| Crystal | Symmetry | System | Theory | Remark | Result |
|---|---|---|---|---|---|
| heavily doped CdTe (F-43m) with 3.12% substitution of Te by Sb ([Sb] = 4.5×10²⁰ cm⁻³) | - | periodic array of neutral dopants, at the undoped r2SCAN+rVV10 lattice, no spin-orbit coupling | HSE06 on r2SCAN geometries | not checked against measurements; the mass is rough, as the band is strongly mixed | zone-folding-corrected Fermi velocity ratio vF(doped)/vF(undoped band) 1 |
| amorphous 3:1:1 indium-gallium-zinc oxide | - | In atom (bonded to 5 O and 1 H; to 6 O without the defect; 2.01 Å from the defect) at an O vacancy with one H 3.6 Å away (charge -1; as H on metal; the missing O was bonded to 2 In and 1 Zn; the metals nearest to the vacant site are In at 1.6 Å, In at 2.1 Å, In at 2.2 Å, Zn at 2.6 Å and Zn at 3.1 Å) | DFT-r2SCAN | such values missed their lab check, which had only other elements; a learned potential made the glass; it may ionize in a larger cell; metals trap two of the electrons, and in HSE06 such forms are almost never as stable as charge +1 | ¹¹⁵In quadrupolar coupling constant C_Q -172 MHz; asymmetry parameter η of the electric field gradient tensor 0.59 |
| ligand redistribution PtCl2(CO)2(g) + GeH4(g) → PtHCl(CO)2(g) + GeH3Cl(g) | - | - | ωB97M-V//ωB97X-D3(BJ) | - | Eckart κ(T) for the highest transition state at T = 100 °C 1; Eckart κ(T) for the highest transition state at T = 200 °C 1; Eckart κ(T) for the highest transition state at T = 300 °C 1; Eckart κ(T) for the highest transition state at T = 400 °C 1 |
| hydroxylated α-Al2O3(0001), with 15.3 bridging OH per nm² | - | band of the O-H stretch of weakly hydrogen-bonded OH bonded to two Al (3 modes per cell) at the reacting site after the step O-H* + HfI4 → O-HfI3* + HI, 1.4 nm² cell | r2SCAN+rVV10 | such values missed their lab check in r2SCAN+rVV10; the product may have lower forms; rough for a hydrogen-bonded group | fundamental frequency in the Morse oscillator model 3544 cm-1 |
| beta-gallium oxide | - | complex formed by oxygen-site fluorine and gallium-site beryllium, charge +1, spin 1/2, on the Ga site with 4 O at a mean 1.84 Å and the O site with 3 Ga at a mean 1.91 Å, about C1 symmetry, nucleus: F with 1 Be at 1.71 Å, part of the defect, 2.63 Å from the atom with the most spin | DFT-HSE06 | in a test radical the isotropic part was over 25% off the all-electron value | ¹⁹F isotropic hfc constant 8.15 MHz; axial component b of the fluorine-19 hyperfine interaction (A∥ = a_iso + 2b) 18.3 MHz |
| gallium nitride | - | complex formed by a fluorine interstitial and gallium-site lithium, net spin 0 μB at charge -1 and 1 μB at charge -2 | DFT-HSE06 | a lower electronic state was found; one vibration describes it poorly; such barriers missed their lab check, and real ones can be far lower | classical e⁻ capture barrier (CCD curve crossing, q_initial = -1) 0.59 eV; classical barrier for hole capture at charge state -2 (configuration-coordinate diagram) 0.00 eV |
| indium gallium zinc oxide | R3m | zinc-site platinum, ordered model, charge +2, 2 unpaired electrons, no free-carrier scattering, 1e20 defects/cm³ | PBEsol (partly with r2SCAN force constants) + T-matrix and Boltzmann transport | the same calculation in r2SCAN missed its lab check on dopants that give free carriers; leaves out scattering by the defect's spin or reorientation; the real, disordered material conducts heat much less well | average phonon-defect relaxation rate 1/τ at 1.5 THz, mass mismatch only 5.7 ns⁻¹ |
| gas-phase dissociation SnCl3(OMe) → SnCl3 + OCH3 | - | - | CCSD(T)//ωB97X-D3(BJ) | not checked against measurements | bond dissociation energy at 0 K 3.22 eV |
| second transition state in the aqueous oxidation of the Ga-P bond of Ga(OH)2(H2O)-PH2 (a cluster model of GaP) by H2O2 | - | 3 further explicit waters, etchant at 1 mol/L, multistep oxidation; at this point: H transfer | ωB97M-V/SMD//B3LYP-D4 | - | Wiberg bond index (WBI) for the Ga-P bond to the departing group 0.77; intrinsic atomic orbital (IAO) charge on the Ga center 1.15 e; intrinsic atomic orbital (IAO) charge of the departing phosphorus 0.03 e |
| amorphous 4:1:1 indium-gallium-zinc oxide | - | O atom (bonded to 2 In and 2 Ga; 2.78 Å from the defect) at an O vacancy with one H 4.0 Å away (charge -1; as H on metal; the missing O was bonded to 4 In; the metals nearest to the vacant site are In at 1.7 Å, In at 1.9 Å, In at 2.0 Å, Zn at 3.7 Å and Ga at 3.8 Å) | DFT-r2SCAN | such values missed their lab check; a learned potential made the glass; metals trap two of the electrons, and in HSE06 such forms are almost never as stable as charge +1 | C_Q(¹⁷O) 4.20 MHz; asymmetry parameter η of the electric field gradient tensor 0.64 |
| α-cristobalite SiO2(101) surface with 4.9 single silanol groups per nm² | - | band of the bend of OH bonded to Si (mixed with the Si-O stretch of OH bonded to Si; motion of the slab's own bonds; 5 modes per cell) at the reacting site after the step O-HfCl3* + Me2NNH2 → O-HfCl2(NHNMe2)* + HCl (earlier: HfCl4 binds at O-H and loses Cl as HCl), 1.6 nm² cell | rev-vdW-DF2 | not checked against measurements; the product may have lower forms | IR band intensity per simulation cell (electric field along the surface normal) 320 km/mol |
| amorphous HfO2 between TiN(001) electrodes | - | Ti atom (bonded to 1 H at 1.76 Å and 5 N at 2.03 to 2.15 Å; bonded to the added H; in the electrode's outer plane) at interstitial H (1.6 Å into the amorphous HfO2 from the electrode's outer plane) in a stack | LAK ΔSCF on r2SCAN geometries | atoms' shifts narrowly missed their lab check; one small model of the interface; the stack has a lower, rebuilt form; includes a wider rearrangement of the stack; atoms move off their sites | Ti 2p BE shift vs. the same atom without the defect -0.26 eV |
| Si2H6 adsorbate on a hydroxylated monoclinic HfO2(001) surface with a bridging OH coverage of 7.6 per nm² | - | coverage 0.95 per nm², intact | r2SCAN+rVV10 | - | E_def(surface) 0.03 eV; E(adsorbate in adsorbed geometry) − E(relaxed free adsorbate) 0.03 eV; interaction energy (E_int) of the distorted fragments, adsorbate and surface -0.56 eV; dispersion component of the adsorption energy from the nonlocal correlation functional -0.28 eV |
| Rh_Ni in FM Ni(100) (site depth 1.7 Å) | - | - | r2SCAN+rVV10 on rescaled rev-vdW-DF2 geometries | the same calculation in rev-vdW-DF2 missed its lab check on pure metals | substitution energy ΔE_sub (Rh source: solid Rh, Ni sink: bulk ferromagnetic Ni) 0.09 eV; energy of segregation from the corresponding site 5.2 Å deep to this site (negative if favorable) 0.01 eV |
| aqueous-phase silicon–oxygen bond scission by H2F3⁻ in silicon oxynitride modeled as the Si(NH2)(OH)2-OSiH3 cluster | - | 3 further explicit waters, etchant at 1 mol/L, associative path | ωB97M-V/C-PCM//B3LYP-D4 | this method missed its lab check; the change with temperature is unreliable; probably overstates the barrier, as another protonated group would leave first | log10 of the per-bond transition state theory rate in s⁻¹ at 80 °C in 1 M etchant 5.9 |
| Pd in place of one Mo atom in the top plane of the stepped Mo(321) surface | - | - | RPBE on rescaled rev-vdW-DF2 geometries | the same calculation in rev-vdW-DF2 missed its lab check on pure metals | ΔE_sub (Pd from Pd(s), Mo to Mo(s)) -0.83 eV; energy of segregation from the corresponding site 4.0 Å deep to this site (negative if favorable) -1.67 eV |
| gaseous Sn(NH2)2 | - | name: diamidotin | binary-encounter-Bethe (BEB) theory on G0W0 levels//ωB97X-D3(BJ) | this method missed its lab check | peak total electron-impact ionisation cross-section 10.4 Å² |
| one Fe adatom at the A step of Rh(111), the step with a square microfacet | - | - | transition-state theory on RPBE with PBEsol's prefactor | the same calculation in r2SCAN+rVV10 missed its lab check on barriers | hopping rate per path for step descent at 25 °C 12000 s⁻¹; hopping rate per path for step descent at 100 °C 580000 s⁻¹; hopping rate per path for step descent at 250 °C 4.8e+07 s⁻¹; hopping rate per path for step descent at 400 °C 5.5e+08 s⁻¹ |
| aqueous cleavage of the Si-N bond of Si(OH)3-NHSi(OH)3 (a cluster model of silicon nitride) by the HO2⁻ anion with its O-O bond intact | - | 3 further explicit waters, etchant at 1 mol/L, associative path | LC-ωPBE-D3(BJ)/SMD//B3LYP-D4 | this method missed its lab check; ωB97M-V's Si-N barriers are far below those from measured etch rates | activation free energy at 25 °C (largest rise from the reactants or any earlier minimum) 44.8 kJ mol⁻¹; log10 of the per-bond transition state theory rate in s⁻¹ at 25 °C in 1 M etchant 4.9 |
| hydroxylated wurtzite ZnO(10-10), with 3.0 terminal OH, 3.0 bridging OH and 3.0 H2O per nm² | - | etch step *Zn + *OH + HF(g) + H2O(g) → *Zn-F + H2O(g) + H2O(g) (HF turning OH into H2O, with H2O as the proton's relay), 1.34 nm² cell | r2SCAN+rVV10 | - | position of the slab's highest filled level prior to reaction, with the vacuum level set to zero -5.85 eV; vacuum-referenced lowest unoccupied eigenvalue of the slab prior to the step -4.08 eV; change Δp in the outward component of the cell's electric dipole moment from the starting surface to the activated complex 0.24 e Å |
| HfZrO4 | Cmmm | Pt on Hf's site | r2SCAN with HSE06 band edges | a charge may not be stable | ZPL position for hole capture by a center of charge -1 3.24 eV; relaxation energy E_rel (hole capture, initial charge -1) 1.39 eV; mean energy of the phonons coupled to hole capture by a centre of charge -1 55 meV; lower-bound estimate of the Huang–Rhys parameter S for hole trapping in charge state -1 25.1; crossing-point barrier for nonradiative multiphonon hole capture by the center in charge state -1 0.62 eV; emission linewidth at room temperature for hole capture by the -1 charge state 0.73 eV |
| substitutional carbon (C_O) near the interface in an amorphous Al2O3-on-InGa3Zn2O8 stack, both layers amorphous | - | 1.0 Å into the amorphous InGa3Zn2O8 from interface 1 | TASK | one site in one model; shallow levels aren't counted; includes a wider rearrangement of the stack | stable charge state at the a-InGa3Zn2O8 VBM 6 e; stable charge state at the CBM of amorphous InGa3Zn2O8 -2 e |
| wurtzite AlN | P63mc | Ca on Al's site next to Mg on Al's site, charge -1, spin 1/2, about Cs symmetry, nucleus: N with 4 Al at 1.86 to 1.91 Å, 2.8 Å from the atom with the most spin, mean of 2 alike | DD-PBE0 on HSE06 geometries | - | a_iso(¹⁴N) 3.97 MHz; ¹⁴N anisotropic hyperfine constant b (A∥ = a + 2b) 2.77 MHz; quadrupolar coupling constant CQ for nitrogen-14 0.13 MHz; spin density integrated over the atom's Voronoi cell 0.047 electrons |
| zinc-blende InP | F-43m | Si on In's site next to interstitial H, charge +1, spin 1/2, about C3v symmetry, nucleus: In with 4 P at 2.54 to 2.59 Å, 6.86 Å from the atom with the most spin, mean of 3 alike | DFT-HSE06 | this charge is never the stable one; the isotropic part lacks core polarization | indium-115 isotropic HFC constant 115 MHz; ¹¹⁵In dipolar hyperfine coupling T (A∥ = A_iso + 2T) 7.65 MHz |